Simulation summary

r2SCAN gives Cu2 Pd1 Zn4 (I4/mmm, tetragonal) a formation energy of -0.17 eV per atom.